DFT results

Crystal; Symmetry; Case; Theory; Remark; Result
bare Mo(110); -; "Mo(C6H6)2 adsorbed on a full inhibitor layer of acetic acid (bound by AcOH → C2H3O* + O* + ½ H2; 3.9 per nm²), 1.54 nm² cell"; transition-state theory on optB88-vdW//r2SCAN+rVV10; "not checked against measurements; a structure isn't fully relaxed; with estimated vibrations"; "Arrhenius activation energy of molecular desorption (250 °C) 1.21 eV; log10 of the rate constant of molecular desorption in s⁻¹ (150 °C) 2.0; log10 of the rate constant of molecular desorption in s⁻¹ (250 °C) 4.8; log10 of the rate constant of molecular desorption in s⁻¹ (350 °C) 6.6"
P-doped amorphous SiO2 (PSG) with eight Si atoms for every P atom (simulation cell Si32P4O74); -; reaction P=O + NH3 → P(NH2)-OH of one molecule with one P=O bond, at one 1.45 Å bond picked as typical, with the attacked P bonded to 4 O, and the double bond's O to 1 P; r2SCAN+rVV10; "the glass is a bond-switching model; other bonds change too"; zero-point correction to the reaction energy (from the free gas and the empty glass) 0.15 eV
reorganized amorphous Si3N4 surface with NH2 and NH terminations after displacement of 1.7 NH2 nm⁻² by Br; -; in-plane supercell area: 1.16 nm2; rev-vdW-DF2//r2SCAN+rVV10; one patch of a glass that a learned potential made; shift of the vacuum level from the unmodified surface (against the potential deep in the slab) 0.58 eV
a-InZnO (In:Zn = 1:3); -; O atom (neighbours Zn at 1.93 Å (which has 4 O), Zn at 1.98 Å (4 O), Zn at 2.05 Å (5 O), In at 2.09 Å (6 O)), defect-free, melt-quenched sample 1; HSE06 ΔSCF on r2SCAN geometries; "not checked against measurements; a learned potential made the glass"; core-level O 1s binding-energy shift (relative to its element's mean in the defect-free film) 0.07 eV
bare α-Al2O3(0001); -; "surface O atom (bonded to 3 Al, and to Si of the adsorbate; 0.1 Å below the adsorbate-free surface's top heavy atom; one of 3 alike) beside reacted SiH2 (split into Si (on O) and 2 × H (on Al)), coverage 0.73 per nm²"; PBEsol ΔSCF on r2SCAN+rVV10 geometries; "its lab check passed, but had no case like this; other products may be lower"; "core-level O 1s binding energy (from the vacuum level of the adsorbate-free surface, calibrated to one measured line) 536.34 eV; core-level O 1s binding-energy shift (relative to the substrate's own line) 0.87 eV"
adsorbed layer of I atoms on Al-terminated Ni2Al3(10-11); -; periodic surface cell of 1.21 square nanometres; r2SCAN+rVV10//rev-vdW-DF2; not checked against measurements; "mean formation energy per adsorbate (0.8 per nm², against I2(g)) -2.40 eV; mean formation energy per adsorbate (1.7 per nm², against I2(g)) -2.42 eV; mean formation energy per adsorbate (2.5 per nm², against I2(g)) -2.33 eV; mean formation energy per adsorbate (3.3 per nm², against I2(g)) -2.29 eV; mean formation energy per adsorbate (4.1 per nm², against I2(g)) -2.22 eV; mean formation energy per adsorbate (5.0 per nm², against I2(g)) -2.12 eV"
gaseous Et2S; -; name: diethyl sulfide; ωB97M-V without VV10//ωB97X-D3(BJ); -; dipole moment 1.64 D
otherwise clean Si(001)-2×1, calculated in a cell of four dimers; -; reaction Cl* + H* → HCl(g) (recombinative desorption) at the two atoms of one dimer (Si-Cl and Si-H), 1.18 nm² simulation cell; RPBE//r2SCAN+rVV10; not checked against measurements; reaction energy (to the separated products) 2.32 eV
methylated amorphous SiO2 with 2.8 Si-CH3/nm² and 1.4 OH/nm² (model of SiOCH); -; "reaction [C2H3O2]* + Ru(chd)(CO)3 → [C2H3O2]Ru(chd)(CO)2* + CO (Ru(chd)(CO)3 = tricarbonyl(1,3-cyclohexadiene)ruthenium) at a full inhibitor layer of acetic acid (bound by AcOH + OH* → C2H3O2* + H2O; 0.7 per nm²), surface cell area 1.45 nm², p = 10 Pa"; transition-state theory on rev-vdW-DF2//r2SCAN+rVV10; "not checked against measurements; an unconfirmed saddle; one patch of a glass that a learned potential made; the slab may have a lower form; with estimated vibrations"; log10 of the rate constant of the reaction from the adsorbed state in s⁻¹ (250 °C) -4.2
substitutional defect Ni_S in an unsupported 2H-WS2 sheet one monolayer thick; -; -; HSE06; -; "most stable charge with Fermi level in mid gap 0.00 e; highest stable charge 1 e; lowest stable charge -1 e"
reaction Rh(CH2CHCHCH2)(Cp)* → Rh(Cp)* + CH2CHCHCH2* on Rh(111); -; -; harmonic transition-state theory on RPBE//rev-vdW-DF2; DFT didn't follow the whole path; "log10 of the forward rate constant in s⁻¹ (200 °C) 6.8; log10 of the forward rate constant in s⁻¹ (300 °C) 7.9; log10 of the forward rate constant in s⁻¹ (400 °C) 8.6; log10 of the backward rate constant in s⁻¹ (300 °C, per site at unit coverages) -0.3; log10 of the reaction probability per collision from the gas (300 °C) -4.7"
gas-phase reaction Fe(vtms)(CO)4 → Fe(CO)4 + SiMe3(vinyl); -; vtms: vinyltrimethylsilane; a collision-limit estimate on r2SCAN-D4//PBE0-D3(BJ); "not checked against measurements; a ground state's spin is unsure"; "log10 of an upper bound on the high-pressure rate constant in s⁻¹ (200 °C) 6.2; log10 of an upper bound on the high-pressure rate constant in s⁻¹ (300 °C) 8.8; log10 of an upper bound on the high-pressure rate constant in s⁻¹ (400 °C) 10.6"
clean RuAl(110); -; "surface Ru atom (bonded to 6 Al and 4 Ru, and to 2 C of the adsorbate; 0.2 Å above the adsorbate-free surface's top heavy atom) beside intact adsorbed tricarbonyl(2,3-dimethylbutadiene)ruthenium, adsorbed at an areal density of 1.00/nm²"; r2SCAN+rVV10; at best metastable, as a reacted form is lower; "shortest bond length Ru-Al 2.58 Å; longest bond length Ru-Al 2.74 Å; shortest bond length Ru-Ru 2.92 Å; longest bond length Ru-Ru 3.13 Å; shortest bond length Ru-C (to the adsorbate) 2.03 Å; longest bond length Ru-C (to the adsorbate) 2.21 Å"
a free-standing (112) film of 8 cation layers cut from tetragonal (P42/nmc) HfO2; -; indexed on a 3.6 × 3.6 × 5.2 Å cell, bare; r2SCAN on r2SCAN+rVV10 geometries; "not checked against measurements; it may have no barrier to the lower form; only metastable"; "surface energy (mean of both faces) 1.83 J/m²; energy relative to the bulk monoclinic (P21/c) phase 667.9 meV per cation; magnitude of the difference between its faces' vacuum levels 0.03 eV"
InGaZnO4; P2/m, No. 10; Zn vacancy neighboring H in an interstitial position, Ga and Zn ordered in rows, charge 0, spin 1/2, about C1 symmetry, nucleus: In with 6 O at 2.14 to 2.24 Å, 3.08 Å from the atom with the most spin; r2SCAN on HSE06 geometries; this charge is never the stable one; "quadrupole coupling eQVzz/h of ¹¹⁵In 176 MHz; net spin on the atom (in its Voronoi cell) -0.003 electrons"
MoPt; Pmma, No. 51; monocrystalline with (001) top facet, current flow along [010], zero surface specularity; r2SCAN + a Boltzmann size-effect model; "not checked against measurements; its bulk resistivity comes from a calculation that missed its lab check"; "thin-film resistivity at 295 K (5 nm thick) 16.9 μΩ cm; thin-film resistivity at 295 K (10 nm thick) 15.4 μΩ cm; thin-film resistivity at 295 K (20 nm thick) 14.5 μΩ cm"